## K2Si4O9 [P-3]
hybrid DFT (HSE06) results
computed band gap: 6.4 eV

## Rb2BaW2O8 [C2/c]
DFT (r2SCAN) results
computed direct gap E_g^dir: 5.58 eV

## Si: silicon with 1 Sb added and 3 Si removed, in charge state +1, structure 75b9d1
PBEsol results
energy change from the start: 0.54 eV

## BaGe [Cmcm]
r2SCAN+rVV10 results
mass density: 5.38 g/cc
energy relative to the most stable decomposition products: -33 meV/atom
cohesive energy: 3.89 eV/atom
D(E_F): 0.24 per eV per atom

## K3ScAs2 [Ibam]
r2SCAN+rVV10 results
magnetization M: 0.0 μB per atom

## (100)-oriented AgAlGeSe4 surface [I-4]
r2SCAN+rVV10 results
surface energy γ: 0.7 J/m²

## Y3ThP4 [Pm-3m]
DFT (r2SCAN) results
mean atomic volume: 24 Å^3/atom

## Pd2Pb2Ge [Cm]
DFT (r2SCAN) results
formation energy: -0.3 eV/atom

## Si doped with Ga at 1×10¹⁷ cm⁻³ under +0.3% strain
effective-mass theory with HSE06 parameters and dopant level results
remark: the next with an even envelope
ΔE to the next level: 21.7 meV

## SiO2(0.7 nm)/HfO2(2.4 nm)/TiN heterostructure having 1 Al and 2 Zr in its capping plane, 3 atom(s) missing from its oxygen plane, 4 missing from its contact plane and 2 O incorporated in its second plane
DFT-PBE results
W_sep: 7.62 J/m²

## InP: the InP(110) surface with 2 O and 2 H added, and 3 In removed, structure f1fc75
PBEsol results
energy change from the start: -0.10 eV

## Ni2ZrAl [P6_3/mmc]
DFT (r2SCAN) results
formation energy: -0.6 eV/atom